{"formula": "MoFe2 Laves phase", "sg": "P63/mmc", "case": "(11-20) surface", "xc": "r2SCAN", "surface energy per unit area [J m⁻²]": 2.69}
{"formula": "FeSi-type osmium monosilicide", "xc": "DD-RSH-CAM with spin-orbit coupling", "theoretical E_gap [eV]": 0.52, "experimental value": "band gap = 0.34 eV (cubic)"}
{"formula": "AuS2Sc", "sg": "P63/mmc", "xc": "r2SCAN+rVV10", "elastic shear modulus [GPa]": 18, "tensile modulus [GPa]": 50}
{"formula": "GaC3NH12", "sg": "R3m", "xc": "HSE06", "theoretical E_gap [eV]": 6.87}
{"formula": "rhombohedral BiFeO3", "sg": "R3c", "xc": "HSE06", "absolute Raman efficiency of the dominant line above 50 cm⁻¹ at the HSE06 level [10⁻⁹ per cm and steradian]": 799.8, "HSE06 differential Raman cross section per unit volume summed over all non-LO lines above 50 cm⁻¹ [10⁻⁹ per cm and steradian]": 3056.8, "fraction of the total integrated Raman intensity in the strongest peak (HSE06) [%]": 26, "frequency of the highest optical mode at Γ calculated with the HSE06 hybrid functional, neglecting LO–TO splitting [1/cm]": 674, "experimental value": "highest zone-centre phonon = 525 cm⁻¹ (rhombohedral R3c, bulk sample, E mode, Raman spectroscopy)"}
{"formula": "Co12P7Zr2", "sg": "P-6", "xc": "r2SCAN", "net spin moment [Bohr magnetons per atom]": 0.35}
{"formula": "BeGeN2", "sg": "Pna21", "xc": "r2SCAN+U", "elastic shear modulus [GPa]": 157, "tensile modulus [GPa]": 377}
{"formula": "(100) NbO5V surface", "sg": "Pnma", "xc": "r2SCAN", "ionization potential (IP) [eV]": 8.55}